Simulation summary

Calculations on the europium telluride EuTe2 [P4/nmm] with r2SCAN+rVV10 yield a formation energy of -1.34 eV per atom.
With HSE, we obtain for the rubidium potassium tin oxide RbKSn2O3 [R-3m] a formation energy of -1.41 eV per atom.